With MACE-MPA-0 (machine-learned potential), we obtain for monoclinic BaSrZrTiO₆ (space group Pm) (1 + 1 superlattice) a largest normal-mode wavenumber at the simulation cell's Brillouin-zone center of 739.8 1/cm.

With PET-OMAD-S (machine-learned potential), we obtain for hexagonal MgPtTlSi (space group P6₃mc) a largest normal-mode wavenumber at the simulation cell's Brillouin-zone center of 374.4 1/cm.

With PET-OMat-S (machine-learned potential), we obtain for trigonal Al₂VSbO₈ (space group P3m1) (1 + 1 superlattice) a largest normal-mode wavenumber at the simulation cell's Brillouin-zone center of 1060 1/cm.

Calculations on orthorhombic AgAlSeS (space group I2₁2₁2₁) (1 + 1 superlattice) with PET-OMAD-S (machine-learned potential) yield a largest normal-mode wavenumber at the simulation cell's Brillouin-zone center of 417.3 1/cm.

With GGA-PBEsol, we obtain for trigonal In₂Ga₂P₂SbAs (space group P3m1) (1 + 1 superlattice) a largest normal-mode wavenumber at the simulation cell's Brillouin-zone center of 340.8 1/cm.

With GGA-PBEsol, we obtain for SnGeSeS (space group Cm) (2 + 2 superlattice) a largest normal-mode wavenumber at the simulation cell's Brillouin-zone center of 227.8 1/cm.

Calculations on trigonal Cu₂ScAlO₄ (space group P3̄m1) (1 + 1 superlattice) with rigid-ion Morse (force field) yield a largest normal-mode wavenumber at the simulation cell's Brillouin-zone center of 918.3 1/cm.

Calculations on ZrNiGe half-Heusler with GGA-PBEsol yield a largest normal-mode wavenumber at the simulation cell's Brillouin-zone center of 253.9 1/cm.

With PET-MAD-S 1.6 (machine-learned potential), we obtain for tetragonal CuAgIn₅Sn (space group P4mm) (1 + 1 superlattice) a largest normal-mode wavenumber at the simulation cell's Brillouin-zone center of 132.2 1/cm.

Calculations on NaCl-type silver chloride with BLYP yield a largest normal-mode wavenumber at the simulation cell's Brillouin-zone center of 75.81 1/cm.

With GGA-PBE, we obtain for tetragonal ordered Hf₀.₅Zr₀.₅O₂ (space group I4̄m2) (1 + 1 superlattice) a largest normal-mode wavenumber at the simulation cell's Brillouin-zone center of 617.1 1/cm.

Calculations on hexagonal MoWSe₂Te₂ (space group P6̄m2) (1 + 1 superlattice) with PBE+D3(BJ) yield a largest normal-mode wavenumber at the simulation cell's Brillouin-zone center of 336.1 1/cm, a harmonic mean of the directional hole effective masses of 0.589 m0, an isotropic shear modulus μ (Hill approximation) of 43.84 GPa, an E_VRH of 103.5 GPa, an elastic modulus C11 of 168.4 GPa and an elastic modulus C12 of 31.84 GPa.